Simulation summary

Calculations on purple plague (AuAl$_{2}$) with PW91 yield a mean density of states in a window of roughly ±0.2 eV centred on E$_{F}$ of 0.306 states/eV per atom and an average Fermi velocity of 10.90 10⁵ m/s.

Calculations on Pt2Ir2SiGe3 [Pm] with DFT (LDA) yield a mean density of states in a window of roughly ±0.2 eV centred on E$_{F}$ of 0.152 states/eV per atom.

With DFT (r2SCAN), we obtain for KYPt$_{2}$Sb$_{2}$ [Pmm2] a mean density of states in a window of roughly ±0.2 eV centred on E$_{F}$ of 0.320 states/eV per atom.

With DFT (PBE), we obtain for A15 V$_{3}$Pb [Pm-3n] (ε = +1.6% along [111], all other strain components zero) a mean density of states in a window of roughly ±0.2 eV centred on E$_{F}$ of 1.367 states/eV per atom, a strain energy E$_{s}$ of 1.785 meV per atom and a uniaxial tensile stress (negative in compression) of 2.333 GPa.

With PBE+D3(BJ), we obtain for GaSbSeTe$_{2}$ [R3m] a mean density of states in a window of roughly ±0.2 eV centred on E$_{F}$ of 0.186 states/eV per atom.

Calculations on WVO$_{4}$ [Cmmm] with DFT (r2SCAN) yield a mean density of states in a window of roughly ±0.2 eV centred on E$_{F}$ of 0.281 states/eV per atom, a spin polarisation near the Fermi level of 74.46 % and a max. atomic spin moment m$_{s}$ of 1.760 Bohr magnetons.

With PW91, we obtain for Au$_{2}$GaAl$_{3}$ [Pmmm] (under 3 GPa pressure) a mean density of states in a window of roughly ±0.2 eV centred on E$_{F}$ of 0.383 states/eV per atom.

Calculations on TiMoN$_{2}$ [Pmm2] ((100) biaxial strain, ε = +2%) with DFT (PBEsol) (remark: doubtful) yield a mean density of states in a window of roughly ±0.2 eV centred on E$_{F}$ of 0.102 states/eV per atom.

Calculations on Cs$_{2}$SnSiO$_{4}$ [P-3m1] with DFT (r2SCAN) yield a mean density of states in a window of roughly ±0.2 eV centred on E$_{F}$ of 0.334 states/eV per atom.

Calculations on Nb$_{3}$Ga [Pm-3m] (in the Nb$_{3}$Si lattice) with DFT (PBEsol) (remark: doubtful: the k-mesh, or the interpolation on it, may be too coarse) yield a mean density of states in a window of roughly ±0.2 eV centred on E$_{F}$ of 1.074 states/eV per atom and an average Fermi velocity of 3.500 10⁵ m/s.

Calculations on ilmenite-type silver bismuthate ((0001) biaxial strain, ε = -1.6%) with DFT (PBE) (remark: doubtful) yield a mean density of states in a window of roughly ±0.2 eV centred on E$_{F}$ of 0.212 states/eV per atom.

Calculations on CdZnSi [P-6m2] (under 8 GPa pressure) with DFT (LDA) yield a mean density of states in a window of roughly ±0.2 eV centred on E$_{F}$ of 0.339 states/eV per atom.

With DFT (r2SCAN), we obtain for Pb$_{2}$HgSn$_{2}$Te$_{5}$ [P4mm] ((001) biaxial strain, ε = -1%) (remark: doubtful: the k-mesh, or the interpolation on it, may be too coarse) a mean density of states in a window of roughly ±0.2 eV centred on E$_{F}$ of 0.253 states/eV per atom, a strain energy E$_{s}$ of 2.366 meV per atom and an average in-plane stress (tensile positive) of -1.211 GPa.

With LAK, we obtain for Sn$_{7}$Si [Cm] (remark: doubtful) a mean density of states in a window of roughly ±0.2 eV centred on E$_{F}$ of 0.025 states/eV per atom.

With SCAN, we obtain for Ca$_{3}$Hf$_{3}$Pb$_{2}$C$_{2}$ [P-4m2] (in the Ca$_{3}$Hf$_{3}$Sn$_{2}$C$_{2}$ lattice) a mean density of states in a window of roughly ±0.2 eV centred on E$_{F}$ of 0.518 states/eV per atom.

With RPBE, we obtain for Cu$_{3}$Mn [Pmmm] (in the Cu$_{3}$Zn lattice) a mean density of states in a window of roughly ±0.2 eV centred on E$_{F}$ of 0.542 states/eV per atom, an average Fermi velocity of 4.767 10⁵ m/s, a spin polarisation near the Fermi level of -47.70 % and a max. atomic spin moment m$_{s}$ of 3.400 Bohr magnetons.

Calculations on GaAl [P-3m1] ((0001) biaxial strain, ε = +3.6%) with DFT (PBE) yield a mean density of states in a window of roughly ±0.2 eV centred on E$_{F}$ of 0.382 states/eV per atom and an average in-plane stress (tensile positive) of 1.685 GPa.

With WC, we obtain for La$_{2}$Co$_{2}$AlAs [P4mm] a mean density of states in a window of roughly ±0.2 eV centred on E$_{F}$ of 0.659 states/eV per atom, a spin polarisation near the Fermi level of 22.97 % and a max. atomic spin moment m$_{s}$ of 0.571 Bohr magnetons.

As measured, unstrained PbFe0.5Nb0.5O3 (alloy, rhombohedral perovskite, R3) has an ordered moment of 0.8 μB (polycrystal, for Fe, 77 K, neutron diffraction). Calculations on Pb$_{2}$FeNbO$_{6}$ [P4/mmm] ((001) biaxial strain, ε = +1.6%) with DFT (PBEsol) yield a mean density of states in a window of roughly ±0.2 eV centred on E$_{F}$ of 0.348 states/eV per atom, a spin polarisation near the Fermi level of -49.04 % and a max. atomic spin moment m$_{s}$ of 2.997 Bohr magnetons.

With MS2, we obtain for FeCoPdNi [Pmmm] (in the FePtPdNi lattice) a mean density of states in a window of roughly ±0.2 eV centred on E$_{F}$ of 0.476 states/eV per atom, an average Fermi velocity of 4.795 10⁵ m/s, a spin polarisation near the Fermi level of -27.49 % and a max. atomic spin moment m$_{s}$ of 3.140 Bohr magnetons.

With DFT (r2SCAN), we obtain for NiCuAl2 [P4/mmm] (-3% biaxial strain in the (110) plane) a mean density of states in a window of roughly ±0.2 eV centred on E$_{F}$ of 0.223 states/eV per atom and an average Fermi velocity of 9.422 10⁵ m/s.

Calculations on Sn$_{2}$GeSb [Cm] with DFT (PBEsol) yield a mean density of states in a window of roughly ±0.2 eV centred on E$_{F}$ of 0.449 states/eV per atom and an average Fermi velocity of 9.380 10⁵ m/s.

Calculations on Mg$_{3}$B$_{5}$C [Amm2] with DFT (PBE) yield a mean density of states in a window of roughly ±0.2 eV centred on E$_{F}$ of 0.152 states/eV per atom.

With DFT (r2SCAN), we obtain for Ge$_{4}$SiC$_{3}$ [P3m1] a mean density of states in a window of roughly ±0.2 eV centred on E$_{F}$ of 0.206 states/eV per atom.